Calculated properties

We ran PET-OMat-S (machine-learned potential) on Zr5In2N3 [R-3m] and found that its elastic constant C44 is 81.48 GPa, its Poisson's ratio (Hill average) is 0.263, its longitudinal speed of sound in a polycrystal is 5.713 km/s, its transverse speed of sound in a polycrystal is 3.242 km/s and its elastic Debye temperature is 421.2 K.

When Ti3Ni3PtBi4 [Cm] is calculated with PBEsol, the calculated band gap is 0.26 eV.